Task: estimate the r2SCAN result for Pd6Fe2B (#225).
Answer: electronic density of states at the Fermi level N(EF) 0.29 per eV per atom

Q: What does r2SCAN give for BiPd2Mg8 (#12)?
A: The electronic density of states at the Fermi level N(EF) is 0.37 per eV per atom.

Task: estimate the r2SCAN result for MgIr2Si2 (P4/nmm).
Answer: electronic density of states at the Fermi level N(EF) 0.26 per eV per atom

Q: What does r2SCAN give for dhcp FeH?
A: The electronic density of states at the Fermi level N(EF) is 0.47 per eV per atom.

Task: estimate the r2SCAN result for Zn7Ag6 (#166).
Answer: electronic density of states at the Fermi level N(EF) 0.22 per eV per atom

Task: estimate the r2SCAN result for Ga2Hf5Sb (#140).
Answer: electronic density of states at the Fermi level N(EF) 0.86 per eV per atom

Q: What does r2SCAN give for SnPt12Mg3 (#123)?
A: The electronic density of states at the Fermi level N(EF) is 0.79 per eV per atom.

Task: estimate the r2SCAN result for Ga2PtSc (#63).
Answer: electronic density of states at the Fermi level N(EF) 0.35 per eV per atom

Q: What does r2SCAN give for Pd5CaGe2 (#71)?
A: The electronic density of states at the Fermi level N(EF) is 0.40 per eV per atom.

Q: What does r2SCAN+rVV10 give for Ni2BiTe3 (#164)?
A: The electronic density of states at the Fermi level N(EF) is 0.58 per eV per atom.

Q: What does r2SCAN+rVV10 give for PuPa2S6 (#12)?
A: The electronic density of states at the Fermi level N(EF) is 0.68 per eV per atom.

Task: estimate the r2SCAN result for AgBa2Ge2Si (#69).
Answer: electronic density of states at the Fermi level N(EF) 0.15 per eV per atom

Task: estimate the r2SCAN result for InZn2PdSc4 (#166).
Answer: electronic density of states at the Fermi level N(EF) 0.58 per eV per atom

Q: What does r2SCAN give for Ga2Au5Ca2 (#123)?
A: The electronic density of states at the Fermi level N(EF) is 0.32 per eV per atom.

Q: What does r2SCAN give for MoTiCu6Se8 (#111)?
A: The electronic density of states at the Fermi level N(EF) is 0.12 per eV per atom.

Task: estimate the r2SCAN result for GaZnPr (#194).
Answer: electronic density of states at the Fermi level N(EF) 0.38 per eV per atom

Q: What does r2SCAN give for CuSeF (#10)?
A: The electronic density of states at the Fermi level N(EF) is 0.41 per eV per atom.

Task: estimate the r2SCAN result for GaIrFe (#189).
Answer: electronic density of states at the Fermi level N(EF) 0.36 per eV per atom

Q: What does r2SCAN give for LaBa5O6 (#12)?
A: The electronic density of states at the Fermi level N(EF) is 0.18 per eV per atom.

Q: What does r2SCAN give for Sn3ZnLa3 (#12)?
A: The electronic density of states at the Fermi level N(EF) is 0.61 per eV per atom.

Task: estimate the r2SCAN result for Sn3CaSr6N2 (#65).
Answer: electronic density of states at the Fermi level N(EF) 0.10 per eV per atom

Q: What does r2SCAN give for Zn3Ni4Ta2 (#164)?
A: The electronic density of states at the Fermi level N(EF) is 0.63 per eV per atom.

Q: What does r2SCAN give for AcH2 (#225)?
A: The electronic density of states at the Fermi level N(EF) is 0.29 per eV per atom.

Task: estimate the r2SCAN result for γ-brass Zn11Fe2.
Answer: electronic density of states at the Fermi level N(EF) 0.33 per eV per atom